{"formula": "cubic intermetallic NbNi4Pt", "sg": "#216", "xc": "r²SCAN", "reflectance (λ = 450 nm) [%]": 63, "reflectance (λ = 550 nm) [%]": 62, "reflectance (λ = 633 nm) [%]": 63, "reflectance (λ = 650 nm) [%]": 63}
{"formula": "YFe2Al2C", "sg": "P4/mmm", "xc": "r²SCAN", "reflectance (λ = 450 nm) [%]": 40, "reflectance (λ = 550 nm) [%]": 42, "reflectance (λ = 633 nm) [%]": 47, "reflectance (λ = 650 nm) [%]": 48}
{"formula": "orthorhombic Y5P4Se", "sg": "#71", "xc": "r²SCAN", "reflectance (λ = 450 nm) [%]": 34, "reflectance (λ = 550 nm) [%]": 32, "reflectance (λ = 633 nm) [%]": 31, "reflectance (λ = 650 nm) [%]": 31}
{"formula": "tetragonal intermetallic La3YMg4", "sg": "#123", "xc": "r²SCAN", "reflectance (λ = 450 nm) [%]": 58, "reflectance (λ = 550 nm) [%]": 56, "reflectance (λ = 633 nm) [%]": 64, "reflectance (λ = 650 nm) [%]": 64}
{"formula": "orthorhombic intermetallic ZrIr5", "sg": "#65", "xc": "r²SCAN", "reflectance (λ = 450 nm) [%]": 61, "reflectance (λ = 550 nm) [%]": 63, "reflectance (λ = 633 nm) [%]": 65, "reflectance (λ = 650 nm) [%]": 65}
{"formula": "cubic intermetallic La4Pd12Au", "sg": "#229", "xc": "r²SCAN", "reflectance (λ = 450 nm) [%]": 51, "reflectance (λ = 550 nm) [%]": 49, "reflectance (λ = 633 nm) [%]": 44, "reflectance (λ = 650 nm) [%]": 43}
{"formula": "orthorhombic intermetallic Sc6Rh5In", "sg": "#71", "xc": "r²SCAN", "reflectance (λ = 450 nm) [%]": 32, "reflectance (λ = 550 nm) [%]": 35, "reflectance (λ = 633 nm) [%]": 50, "reflectance (λ = 650 nm) [%]": 53}
{"formula": "CaNi2Sb2", "sg": "C2/m", "xc": "r²SCAN", "reflectance (λ = 450 nm) [%]": 34, "reflectance (λ = 550 nm) [%]": 42, "reflectance (λ = 633 nm) [%]": 52, "reflectance (λ = 650 nm) [%]": 53}
{"formula": "BaIr3Si2", "sg": "P6/mmm", "xc": "r²SCAN", "reflectance (λ = 450 nm) [%]": 53, "reflectance (λ = 550 nm) [%]": 59, "reflectance (λ = 633 nm) [%]": 61, "reflectance (λ = 650 nm) [%]": 61}
{"formula": "LaZn4", "sg": "I4/mmm", "xc": "r²SCAN", "reflectance (λ = 450 nm) [%]": 58, "reflectance (λ = 550 nm) [%]": 56, "reflectance (λ = 633 nm) [%]": 61, "reflectance (λ = 650 nm) [%]": 61}
{"formula": "monoclinic intermetallic Sr2Ag3Au2", "sg": "#12", "xc": "r²SCAN", "reflectance (λ = 450 nm) [%]": 56, "reflectance (λ = 550 nm) [%]": 64, "reflectance (λ = 633 nm) [%]": 66, "reflectance (λ = 650 nm) [%]": 66}
{"formula": "La6BiAs5", "sg": "C2/m", "xc": "r²SCAN+rVV10", "reflectance (λ = 450 nm) [%]": 35, "reflectance (λ = 550 nm) [%]": 32, "reflectance (λ = 633 nm) [%]": 34, "reflectance (λ = 650 nm) [%]": 34}
{"formula": "MoPt3", "sg": "I4/mmm", "xc": "r²SCAN", "reflectance (λ = 450 nm) [%]": 65, "reflectance (λ = 550 nm) [%]": 68, "reflectance (λ = 633 nm) [%]": 66, "reflectance (λ = 650 nm) [%]": 65}
{"formula": "SrAg3O4", "sg": "Pm-3n", "xc": "r²SCAN", "reflectance (λ = 450 nm) [%]": 30, "reflectance (λ = 550 nm) [%]": 26, "reflectance (λ = 633 nm) [%]": 17, "reflectance (λ = 650 nm) [%]": 13}
{"formula": "tetragonal intermetallic La3YGa4", "sg": "#123", "xc": "r²SCAN", "reflectance (λ = 450 nm) [%]": 63, "reflectance (λ = 550 nm) [%]": 63, "reflectance (λ = 633 nm) [%]": 62, "reflectance (λ = 650 nm) [%]": 63}
{"formula": "tetragonal Ba5SiAt4", "sg": "#87", "xc": "r²SCAN+rVV10", "reflectance (λ = 450 nm) [%]": 17, "reflectance (λ = 550 nm) [%]": 20, "reflectance (λ = 633 nm) [%]": 24, "reflectance (λ = 650 nm) [%]": 26}
{"formula": "tetragonal tantalum niobium antimonide (TaNb14Sb)", "sg": "#123", "xc": "r²SCAN", "reflectance (λ = 450 nm) [%]": 54, "reflectance (λ = 550 nm) [%]": 53, "reflectance (λ = 633 nm) [%]": 60, "reflectance (λ = 650 nm) [%]": 61}
{"formula": "orthorhombic intermetallic Nb6WAl", "sg": "#38", "xc": "r²SCAN", "reflectance (λ = 450 nm) [%]": 54, "reflectance (λ = 550 nm) [%]": 63, "reflectance (λ = 633 nm) [%]": 66, "reflectance (λ = 650 nm) [%]": 67}
{"formula": "tetragonal calcium nickel palladium arsenide (Ca2Ni4PdAs3)", "sg": "#115", "xc": "r²SCAN", "reflectance (λ = 450 nm) [%]": 48, "reflectance (λ = 550 nm) [%]": 52, "reflectance (λ = 633 nm) [%]": 56, "reflectance (λ = 650 nm) [%]": 56}
{"formula": "monoclinic intermetallic Ir2ZnIn2", "sg": "#15", "xc": "r²SCAN", "reflectance (λ = 450 nm) [%]": 44, "reflectance (λ = 550 nm) [%]": 50, "reflectance (λ = 633 nm) [%]": 53, "reflectance (λ = 650 nm) [%]": 54}
{"formula": "cubic intermetallic MgNi2Al", "sg": "#225", "xc": "r²SCAN", "reflectance (λ = 450 nm) [%]": 43, "reflectance (λ = 550 nm) [%]": 44, "reflectance (λ = 633 nm) [%]": 51, "reflectance (λ = 650 nm) [%]": 52}
{"formula": "cubic intermetallic MgAg2In", "sg": "#225", "xc": "r²SCAN", "reflectance (λ = 450 nm) [%]": 74, "reflectance (λ = 550 nm) [%]": 66, "reflectance (λ = 633 nm) [%]": 63, "reflectance (λ = 650 nm) [%]": 62}
{"formula": "monoclinic intermetallic Pd8PtIn2", "sg": "#12", "xc": "r²SCAN", "reflectance (λ = 450 nm) [%]": 57, "reflectance (λ = 550 nm) [%]": 61, "reflectance (λ = 633 nm) [%]": 64, "reflectance (λ = 650 nm) [%]": 65}
{"formula": "TiIr4Zn2Ga", "sg": "P4/mmm", "xc": "r²SCAN", "reflectance (λ = 450 nm) [%]": 53, "reflectance (λ = 550 nm) [%]": 49, "reflectance (λ = 633 nm) [%]": 46, "reflectance (λ = 650 nm) [%]": 46}